DFT results

Formula & Space group & System & Method & Remark & Result \\
\hline
AlPS2TeSe & P1 & 1 + 1 superlattice & GGA-PBEsol & - & ε_∞ (isotropic average) 7.561; static refractive index n(0) averaged over directions 2.750 \\
ScZnAsO & No. 129 & - & r²SCAN & - & lowest optical phonon frequency at Γ (imaginary shown as negative) 22.58 1/cm; isotropic average of the lattice thermal conductivity tensor at room temperature 3.021 W/(m K); basal-plane (⊥ c) lattice thermal conductivity at room temperature 3.620 W/(m K); average κ_L at room temperature (isotopically pure) 3.028 W/(m K) \\
ordered Zn0.25Cd0.5Hg0.25S & No. 111 & - & LDA & without LO-TO splitting & highest optical phonon frequency at Γ 313 1/cm \\
Eu2O2Se & P-3m1 & -3% uniaxial strain along [11-20] & GGA-PBEsol & - & cell volume per atom 18 Å^3/atom \\
Si3Te4 & No. 166 & - & r2SCAN+rVV10 & without LO-TO splitting & highest optical phonon frequency at Γ 323 1/cm \\
ordered Sn0.5Ge0.25Si0.25 & No. 25 & - & GGA-PBEsol & - & near-Fermi-level density of states (DOS, window half-width ≈ 0.2 eV) 0.068 states/eV per atom; VRH shear modulus G 31.40 GPa; E_Hill 79.30 GPa; Hill-averaged Poisson ratio 0.263; empirical Vickers hardness estimate 4.741 GPa; longitudinal wave speed c_L in a polycrystal 4.382 km s⁻¹ \\
ordered In0.25Ga0.25Al0.5N & No. 12 & at 5 GPa & LDA & - & computed min. direct gap 2.079 eV \\
BeZnSi2P4 & I-4 & - & r²SCAN & doubtful & conduction-band effective mass 0.32 m0 \\
GeBiTe2Se & C2 & +1% biaxial strain in the (001) plane & HSE06+D3(BJ) & - & computed band gap 0.4 eV \\
ScPO4 & No. 14 & - & PET-OMAD-S (machine-learned potential) & - & VRH shear modulus G 129.8 GPa; E_Hill 323.6 GPa; Hill-averaged Poisson ratio 0.247; longitudinal wave speed c_L in a polycrystal 9.603 km s⁻¹; polycrystalline transverse sound velocity 5.569 km s⁻¹; Debye temperature derived from elastic moduli 876.4 K \\
MoCl6 & P-31m & - & PET-OMAD-S+D3(BJ) (machine-learned potential) & without LO-TO splitting & highest optical phonon frequency at Γ 390 1/cm \\
VHf2MoC4 & No. 47 & - & HSE12s & - & computed band gap 0.0 eV \\
SbAlSe3 & No. 160 & - & LDA & doubtful: the gap is so narrow that the bands may be inverted & direction-averaged hole mass m_h (harmonic mean) 0.234 m0 \\
AgPdIn2Bi2 & No. 22 & - & r²SCAN & - & cell volume per atom 24 Å^3/atom \\
TiSi2C3 & No. 156 & - & PBEsol+DMFT & - & largest persistent d-electron local moment in the paramagnet 0.034 μ_B; largest instantaneous d-electron local moment 1.463 μ_B \\
SrZn2F6 & No. 162 & -2% uniaxial strain along [1-100] & GGA-PBEsol & - & elastic strain energy 1.044 meV per atom; σ (uniaxial, tension positive) -1.177 GPa \\